DFT results

We ran B2GP-PLYP-D3(BJ)//ωB97X-D3(BJ) on the dissociation of an isolated YOF molecule into YO and F⁻ upon capture of a free electron (remark: not checked against measurements) and found that its thermochemical threshold energy at 0 K is 2.50 eV.
We ran optB88-vdW//rev-vdW-DF2 on the surface reaction MoO2Cl2* + H* → MoO2Cl* + HCl* on the Si-terminated (112) surface of tetragonal MoSi2 (remark: this method puts whole depositions too far uphill; the surface itself rearranges) and found that its reaction energy (each species adsorbed separately) is 0.80 eV.
When the reaction RuO(dmbd)* → RuO* + dmbd* on Ru(10-15) (dmbd: 2,3-dimethylbutadiene) is calculated with harmonic transition-state theory on rev-vdW-DF2 (remark: this method missed its lab check on barriers), the log10 of the forward rate constant in s⁻¹ (200 °C) is 10.1, the log10 of the forward rate constant in s⁻¹ (300 °C) is 10.6, the log10 of the forward rate constant in s⁻¹ (400 °C) is 11.0 and the log10 of the backward rate constant in s⁻¹ (300 °C, per site at unit coverages) is 5.6.
When gaseous Ru(NH2)⁺ (quintet, cation of: amidoruthenium) is calculated with ωB97M-V//ωB97X-D3(BJ), the electronic energy of the triplet relative to the quintet is 0.25 eV.
We ran HSE06//r2SCAN+rVV10 on the removal of one surface atom as H2O(g) on HCl-exposed hydroxylated m-ZrO2(-111) (starting surface 4.5 bridging OH/nm², HCl uptake 6.0 per nm²) (surface unit cell of 1.33 nm²) (remark: not checked against measurements; a rebuilt layer, which a real surface needn't reach; an upper bound) and found that its removal energy (at the easiest site found, with any ligands taken from the surface) is 0.95 eV.
When the transition state in the aqueous cleavage of the Al-O bond of AlF2(H2O)-OAl(OH)2(H2O) (a cluster model of Al2O3) by acid hydrolysis with H3O⁺ (3 further explicit waters, etchant at 1 mol/L, hydrolysis; at this point: Al-O breaks) is calculated with ωB97M-V/SMD//B3LYP-D4, the Al-O Wiberg bond order (bond to the leaving group) is 0.09, the intrinsic atomic orbital charge on the central Al is 1.58 e and the intrinsic atomic orbital charge on the leaving O is -0.90 e.
We ran CCSD(T)//ωB97X-D3(BJ) on dissociative electron capture by gaseous Si2Cl6 to give Si(SiCl3)Cl2⁻ and atomic chlorine (remark: not checked against measurements) and found that its thermochemical threshold energy at 0 K is 1.47 eV.
When a defect pair of B incorporated on the Ga sublattice and the N self-interstitial in wurtzite gallium nitride [No. 186] (charge +1, spin 1, about Cs symmetry, nucleus: B with 4 N at 1.60 to 1.65 Å, part of the defect, 1.61 Å from the atom with the most spin) is calculated with DD-PBE0 on HSE06 geometries, the isotropic ¹¹B hyperfine coupling a is 16.7 MHz, the axial ¹¹B hyperfine coupling b (A∥ = a + 2b) is 5.04 MHz, the quadrupole coupling eQVzz/h of ¹¹B is 1.02 MHz and the net spin on the atom (in its Voronoi cell) is 0.057 electrons.